DFT results

crystal & space group & functional & result \\
\hline
NaSrCuS2 & P2/c & r²SCAN & electron effective mass m$_{n}$* (density of states) 0.55 m_e; conduction band effective density of states N$_{c}$ at 300 K 1e+19 cm^-3; energy separation to the next conduction band 0.41 eV; effective mass of holes 1.3 m_e; m*$_{DOS}$,h 1.5 m_e; effective valence band density of states (300 K) 4.6e+19 cm^-3 \\
BaSiSe$_{3}$ & C2/m, no. 12 & r2SCAN+rVV10 & electron effective mass m$_{n}$* (density of states) 2.3 m_e; conduction band effective density of states N$_{c}$ at 300 K 8.7e+19 cm^-3; energy separation to the next conduction band 0.10 eV; effective mass of holes 1.2 m_e; m*$_{DOS}$,h 3.0 m_e; effective valence band density of states (300 K) 1.3e+20 cm^-3 \\
FeC$_{4}$PH$_{12}$Br$_{4}$ & F$\bar{4}$3m, no. 216 & r2SCAN+rVV10 & electron effective mass m$_{n}$* (density of states) 11 m_e; conduction band effective density of states N$_{c}$ at 300 K 8.9e+20 cm^-3; energy separation to the next conduction band of the same spin 0.00 eV; effective mass of holes 2.1 m_e; m*$_{DOS}$,h 5.8 m_e; effective valence band density of states (300 K) 3.5e+20 cm^-3 \\
C$_{23}$H$_{27}$N$_{3}$O$_{3}$S & P1, no. 1 & r2SCAN+rVV10 & electron effective mass m$_{n}$* (density of states) 3.0 m_e; conduction band effective density of states N$_{c}$ at 300 K 1.3e+20 cm^-3; energy separation to the next conduction band 1.33 eV; effective mass of holes 14 m_e; m*$_{DOS}$,h 10 m_e; effective valence band density of states (300 K) 8.3e+20 cm^-3 \\
ThOI & R$\bar{3}$m, no. 166 & r2SCAN+rVV10 & electron effective mass m$_{n}$* (density of states) 1.0 m_e; conduction band effective density of states N$_{c}$ at 300 K 2.6e+19 cm^-3; energy separation to the next conduction band 0.66 eV; effective mass of holes 2.1 m_e; m*$_{DOS}$,h 10 m_e; effective valence band density of states (300 K) 7.9e+20 cm^-3 \\
TaO2F & Imma & r²SCAN & electron effective mass m$_{n}$* (density of states) 1.4 m_e; conduction band effective density of states N$_{c}$ at 300 K 4.3e+19 cm^-3; energy separation to the next conduction band 0.08 eV; effective mass of holes 1.5 m_e; m*$_{DOS}$,h 4.9 m_e; effective valence band density of states (300 K) 2.7e+20 cm^-3 \\
palmierite (potassium lead sulfate) & - & r²SCAN & electron effective mass m$_{n}$* (density of states) 2.5 m_e; conduction band effective density of states N$_{c}$ at 300 K 9.8e+19 cm^-3; energy separation to the next conduction band 0.93 eV; effective mass of holes 3.3 m_e; m*$_{DOS}$,h 9.2 m_e; effective valence band density of states (300 K) 7e+20 cm^-3 \\
LiLuW$_{2}$O$_{8}$ & P2/c, no. 13 & r²SCAN & electron effective mass m$_{n}$* (density of states) 5.1 m_e; conduction band effective density of states N$_{c}$ at 300 K 2.9e+20 cm^-3; energy separation to the next conduction band 0.00 eV; effective mass of holes 3.5 m_e; m*$_{DOS}$,h 5.4 m_e; effective valence band density of states (300 K) 3.2e+20 cm^-3 \\
Na$_{2}$GeTeO$_{6}$ & P$\bar{3}$1c, no. 163 & r²SCAN & electron effective mass m$_{n}$* (density of states) 0.48 m_e; conduction band effective density of states N$_{c}$ at 300 K 8.4e+18 cm^-3; energy separation to the next conduction band 0.57 eV; effective mass of holes 20 m_e; m*$_{DOS}$,h 32 m_e; effective valence band density of states (300 K) 4.6e+21 cm^-3 \\
La$_{4}$N$_{2}$Te$_{2}$S & C2/m, no. 12 & r2SCAN+rVV10 & electron effective mass m$_{n}$* (density of states) 1.3 m_e; conduction band effective density of states N$_{c}$ at 300 K 3.8e+19 cm^-3; energy separation to the next conduction band 1.22 eV; effective mass of holes 0.65 m_e; m*$_{DOS}$,h 1.1 m_e; effective valence band density of states (300 K) 2.8e+19 cm^-3 \\
Rb$_{3}$NbF$_{7}$ & Cm, no. 8 & r²SCAN & electron effective mass m$_{n}$* (density of states) 23 m_e; conduction band effective density of states N$_{c}$ at 300 K 2.7e+21 cm^-3; energy separation to the next conduction band of the same spin 1.11 eV; energy separation to the opposite-spin conduction band minimum 0.58 eV; m*$_{DOS}$,h 19 m_e; effective valence band density of states (300 K) 2e+21 cm^-3 \\
NpO$_{2}$F$_{2}$ (neptunyl(VI) fluoride) & R$\bar{3}$m, no. 166 & r2SCAN+rVV10 & electron effective mass m$_{n}$* (density of states) 45 m_e; conduction band effective density of states N$_{c}$ at 300 K 7.5e+21 cm^-3; energy separation to the next conduction band of the same spin 0.00 eV; m*$_{DOS}$,h 23 m_e; effective valence band density of states (300 K) 2.7e+21 cm^-3; VB1–VB2 splitting in the spin channel of the VBM 0.00 eV \\
YBiCr$_{2}$O$_{8}$ & F222, no. 22 & r2SCAN+U & electron effective mass m$_{n}$* (density of states) 8.5 m_e; conduction band effective density of states N$_{c}$ at 300 K 6.3e+20 cm^-3; energy separation to the next conduction band of the same spin 0.02 eV; energy separation to the opposite-spin conduction band minimum 0.81 eV; effective mass of holes 2.9 m_e; m*$_{DOS}$,h 2.0 m_e \\
TlAgTiF6 & P3 & r²SCAN & electron effective mass m$_{n}$* (density of states) 10 m_e; conduction band effective density of states N$_{c}$ at 300 K 8e+20 cm^-3; energy separation to the next conduction band 0.02 eV; effective mass of holes 26 m_e; m*$_{DOS}$,h 32 m_e; effective valence band density of states (300 K) 4.6e+21 cm^-3 \\
CsTaBr$_{6}$ (cesium hexabromotantalate(V)) & F$\bar{4}$3m, no. 216 & r2SCAN+rVV10 & electron effective mass m$_{n}$* (density of states) 4.9 m_e; conduction band effective density of states N$_{c}$ at 300 K 2.8e+20 cm^-3; energy separation to the next conduction band 0.00 eV; effective mass of holes 1.8 m_e; m*$_{DOS}$,h 7.3 m_e; effective valence band density of states (300 K) 4.9e+20 cm^-3 \\
CaAgScF$_{6}$ & P4$_{2}$nm, no. 102 & r²SCAN & electron effective mass m$_{n}$* (density of states) 0.68 m_e; conduction band effective density of states N$_{c}$ at 300 K 1.4e+19 cm^-3; energy separation to the next conduction band 0.76 eV; effective mass of holes 7.1 m_e; m*$_{DOS}$,h 22 m_e; effective valence band density of states (300 K) 2.6e+21 cm^-3 \\